Simulation summary

crystal & space group & case & theory & remark & result \\
\hline
In-Ga-Zn oxide (amorphous, 2:3:1 metal atomic ratio) & - & O atom (bonded to 2 Ga at 1.77 to 1.82 Å), defect-free, quenched sample 7 & LAK on r2SCAN geometries & such values missed their lab check; a learned potential made the glass & ¹⁷O C_Q 5.05 MHz \\
lone Pd ad-atom on Ru(0001) & - & - & transition-state theory on RPBE with r2SCAN+rVV10's prefactor & the same calculation in r2SCAN+rVV10 missed its lab check on barriers & hop frequency per pathway in the easiest direction at 25 °C 1.2e+10 s⁻¹; hop frequency per pathway in the easiest direction at 100 °C 3.2e+10 s⁻¹ \\
single Ti adatom on a free-standing 2H MoS$_2$ monolayer with 2% in-plane biaxial compression & - & - & r2SCAN+rVV10 & such values missed their lab check & E(2+/+) - E$_{VBM}$ 0.06 eV; E$_{CBM}$ - E(2+/+) 1.96 eV; vacuum-aligned ε(+2/+1) -6.04 eV \\
adsorbed CH$_2$CHCH on Al-terminated NiAl(100) & - & - & optB88-vdW//rev-vdW-DF2 & the same calculation in rev-vdW-DF2 missed its lab check & formation energy w.r.t. CH$_4$(g) + H$_2$(g) 1.71 eV \\
4H-SiC & P63mc & vacancy of Si next to interstitial F, 4H polytype, charge -3, on the Si site with 4 C at 1.88 to 1.89 Å, atom: C with 1 F at 1.42 Å and 3 Si at 1.86 to 1.89 Å, 1.4 Å from the defect & r2SCAN ΔSCF & such values missed their lab check & C 1s binding energy shift with respect to the corresponding site in the pristine bulk 0.56 eV; ΔE$_B$(C 1s) relative to the perfect-crystal C site average 0.54 eV; initial-state component of the carbon 1s XPS chemical shift, referenced to the same crystallographic site in the defect-free host 0.36 eV; final-state contribution to the C 1s core-level shift relative to the same site in the perfect crystal 0.20 eV \\
Al(CH$_3$)$_2$Cl/Al-terminated RuAl(100) with an Cl precoverage of 5.6 nm⁻² & - & 1.07 nm² cell & optB88-vdW//rev-vdW-DF2 & the same calculation in rev-vdW-DF2 missed its lab check on clean surfaces; the search may have missed a lower arrangement of the layer & adsorption energy, with more negative values meaning stronger binding -1.73 eV; change in adsorption energy relative to the clean surface (positive = weaker binding) 0.06 eV \\
otherwise clean AlN(10-10) & - & reaction In(CH3)2* + H* → InCH3* + CH4(g) (elimination from an adsorbed fragment; the group's CH3 leaves with the other site's H) at two bonded surface atoms (Al-H and N-In(CH3)2), 1.23 nm² cell & r2SCAN+rVV10 & not checked against measurements; a higher saddle may lie on the way; other bonds change too; the forward barrier counts from a state in which a bond has already changed; the saddle covers only a later part of the step; the saddle covers only part of the step; the surface rearranged as it relaxed & reverse barrier from the adsorbed products 1.73 eV \\
alpha-Al$_2$O$_3$ & - & N$_\text{O}$–Zr$_\text{Al}$ complex, charge -1, spin 1/2, about C1 symmetry, nucleus: Zr with 1 N at 2.06 Å and 5 O at 2.07 to 2.22 Å, part of the defect and with the most spin & DD-PBE0 on HSE06 geometries & - & net spin within the atom's Voronoi cell 0.696 electrons \\
fluorinated m-HfO$_2$(-111) at a coverage of 18.3 F atoms nm⁻² & - & surface Hf atom (bonded to 4 F and 4 O; 2.2 Å below the adsorbate-free surface's top heavy atom) beside intact adsorbed HNMe2, coverage 0.76 per nm² & r2SCAN ΔSCF on r2SCAN+rVV10 geometries & its lab check passed, but had no case like this; the surface is metastable, as it has a lower form; its calibration, in a metal, may not carry over; a bond of the surface opens; less sure for a transition metal in a compound & Hf 4f7/2 BE (vs. E$_{vac}$ of the adsorbate-free surface, one-point calibration to experiment) 24.78 eV \\
hydroxylated h-La$_2$O$_3$(0001) with 10.0 OH nm⁻² & - & F atom (in F5W; bonded to W; F-W 1.90 Å; one of 2 alike) of the adsorbed product of the step O-H* + WF6 → O-WF5* + HF, coverage 0.83 per nm² & r2SCAN on r2SCAN+rVV10 geometries & one of several forms of this termination; the surface is metastable, as it has a lower form; the product may have lower forms; a little less sure, as it converged slowly & final-state Bader charge of F, including the core-hole charge 0.04 e; ΔN$_{Bader}$ of the adsorbate (core-hole state minus ground state, overestimates charge transfer) 0.33 \\
tetragonal O$_3$SrTi & - & point defect Os$_\text{Ti}$, charge +2, spin 1, about C1 symmetry, nucleus: Ti with 6 O at 1.88 to 2.01 Å, 3.94 Å from the atom with the most spin & DD-PBE0 on HSE06 geometries & some of the distortion may be the host's own & net spin within the atom's Voronoi cell 0.009 electrons \\
W_Al at the NiAl(110)//Ru(0001) CSL interface & - & one solute atom per 0.93 nm², matched at 8:15 surface cells, rotated by 30°, Ru strained by -0.2% and -2.2% & DFT (PBEsol) & not checked against measurements; an idealized interface, with no sites tried inside the Ru & segregation energy at the most stable site, relative to a substitutional site in bulk NiAl (negative = favorable segregation) -0.68 eV \\